Computed values

With PBE, we obtain for Zn5SSe3Te (space group Imm2) (-0.8% biaxial strain in the (001) plane) a longest Se bond length in the first coordination shell of 2.485 Å and a lattice strain Δd/d0 of the (001) planes of 0.903 %. Calculations on W4SeTe7 (space group Pm) (+1.5% biaxial strain in the (001) plane) with PBE+D3(BJ) yield a longest Se bond length in the first coordination shell of 2.717 Å and a lattice strain Δd/d0 of the (001) planes of -1.767 %. Calculations on ZrSnSe4 (space group Cmmm) (at 1.5 GPa) with r²SCAN yield a longest Se bond length in the first coordination shell of 2.765 Å and a ΔV/V0 of -2.261 %. Calculations on ordered WS0.25Se1.75 (space group Cm) (+3% uniaxial strain along [100]) with PBE+D3(BJ) yield a longest Se bond length in the first coordination shell of 2.548 Å and an average lateral strain of -0.240 %. With PBE+D3(BJ), we obtain for ordered W0.75Mo0.25Se2 (space group Imm2) (-2.25% biaxial strain in the (010) plane) a longest Se bond length in the first coordination shell of 2.524 Å and a lattice strain Δd/d0 of the (010) planes of 0.910 %. With PBEsol, we obtain for MnNiSSe (space group Pmc21) (-0.5% uniaxial strain along [100]) a longest Se bond length in the first coordination shell of 2.469 Å. Calculations on CsRbSc2Se4 (space group C2/m) (-0.5% uniaxial strain along [001]) with PBE yield a longest Se bond length in the first coordination shell of 2.780 Å and an average lateral strain of 0.122 %. Calculations on Bi3Se4Br (space group C2/m) (-0.8% uniaxial strain along [010]) with PBEsol yield a longest Se bond length in the first coordination shell of 2.836 Å and an average lateral strain of 0.240 %. With PBE+D3(BJ), we obtain for silicon diselenide (space group Ibam) a longest Se bond length in the first coordination shell of 2.298 Å. With PBE+D3(BJ), we obtain for ordered WSe1.5Te0.5 (space group Imm2) (-2.4% biaxial strain in the (010) plane) a longest Se bond length in the first coordination shell of 2.535 Å and a lattice strain Δd/d0 of the (010) planes of 0.998 %. With PBEsol, we obtain for Cs2CuNbSe4 (space group Fddd) a longest Se bond length in the first coordination shell of 2.424 Å. With PBE+D3(BJ), we obtain for ordered MoS1.75Se0.25 (space group Pm) (+2.25% uniaxial strain along [010]) a longest Se bond length in the first coordination shell of 2.530 Å and an average lateral strain of -0.423 %. Calculations on Hf2ZrSe5Te (space group Cm) (+1.5% biaxial strain in the (100) plane) with PBE+D3(BJ) yield a longest Se bond length in the first coordination shell of 2.711 Å and a lattice strain Δd/d0 of the (100) planes of -1.201 %. With PBE+D3(BJ), we obtain for GeSbSe (space group Pnna) (-1.5% biaxial strain in the (001) plane) a longest Se bond length in the first coordination shell of 2.401 Å and a lattice strain Δd/d0 of the (001) planes of 1.874 %. With r²SCAN, we obtain for Pb4SSeTe2 (space group Pmm2) (+0.8% biaxial strain in the (010) plane) a longest Se bond length in the first coordination shell of 3.177 Å. With PBE+D3(BJ), we obtain for HfTaSe4 (space group P2/m) (+2.4% biaxial strain in the (100) plane) a longest Se bond length in the first coordination shell of 2.677 Å and a lattice strain Δd/d0 of the (100) planes of -0.975 %. Calculations on arsenic triselenide (space group C2/m) (+1.5% biaxial strain in the (100) plane) with PBE+D3(BJ) yield a longest Se bond length in the first coordination shell of 3.019 Å and a lattice strain Δd/d0 of the (100) planes of -0.890 %. With PBE+D3(BJ), we obtain for W2Mo2S7Se (space group Pm) (-0.5% biaxial strain in the (001) plane) a longest Se bond length in the first coordination shell of 2.522 Å and a lattice strain Δd/d0 of the (001) planes of 0.268 %. With PBE, we obtain for Pd3Bi2Se2 (space group C2/m) (-1% biaxial strain in the (100) plane) a longest Se bond length in the first coordination shell of 2.494 Å and a lattice strain Δd/d0 of the (100) planes of 1.205 %. With r²SCAN, we obtain for Si3GeN4SeO (space group P1) (-0.75% biaxial strain in the (100) plane) a longest Se bond length in the first coordination shell of 2.271 Å and a lattice strain Δd/d0 of the (100) planes of 0.285 %. Calculations on CdSSe4 (space group Pmn21) (+0.8% uniaxial strain along [100]) with r2SCAN+D3(BJ) yield a longest Se bond length in the first coordination shell of 2.921 Å and an average lateral strain of -0.229 %. With r2SCAN+D3(BJ), we obtain for SnSe2 (space group Ibam) a longest Se bond length in the first coordination shell of 2.553 Å. Calculations on WMo3S6Se2 (space group Cm) (at 6 GPa) with r2SCAN+D3(BJ) yield a longest Se bond length in the first coordination shell of 2.508 Å and a ΔV/V0 of -8.358 %. Calculations on TlAg3Se2 (space group C2/m) (-0.8% biaxial strain in the (001) plane) with r²SCAN yield a longest Se bond length in the first coordination shell of 2.766 Å and a lattice strain Δd/d0 of the (001) planes of 1.247 %. Calculations on Bi3SbSeTe5 (space group Cm) (+1% biaxial strain in the (100) plane) with PBE+D3(BJ) yield a longest Se bond length in the first coordination shell of 2.918 Å and a lattice strain Δd/d0 of the (100) planes of -1.084 %. With PBEsol, we obtain for Se2MoO9 (space group Cmmm) a longest Se bond length in the first coordination shell of 1.844 Å. Calculations on ordered WS1.25Se0.75 (space group Pm) (+1% biaxial strain in the (001) plane) with r2SCAN+D3(BJ) yield a longest Se bond length in the first coordination shell of 2.538 Å and a lattice strain Δd/d0 of the (001) planes of -0.386 %. Calculations on NaCuHfSe3 (space group Pnma) (+3.6% uniaxial strain along [001]) with PBEsol yield a longest Se bond length in the first coordination shell of 2.976 Å and an average lateral strain of -0.958 %. With PBE, we obtain for In8TeSeS6 (space group Cm) (-1% biaxial strain in the (010) plane) a longest Se bond length in the first coordination shell of 2.688 Å. Calculations on Sn2Ge2SSe3 (space group Pm) (-3% biaxial strain in the (001) plane) with r2SCAN+rVV10 yield a longest Se bond length in the first coordination shell of 2.773 Å and a lattice strain Δd/d0 of the (001) planes of 1.521 %. With PBE+D3(BJ), we obtain for ordered WS0.75Se1.25 (space group Cm) (-1.5% uniaxial strain along [010]) a longest Se bond length in the first coordination shell of 2.546 Å and an average lateral strain of 0.248 %. Calculations on PbGe3Se4 (space group Cm) (+2% biaxial strain in the (010) plane) with PBEsol yield a longest Se bond length in the first coordination shell of 3.261 Å and a lattice strain Δd/d0 of the (010) planes of -1.230 %.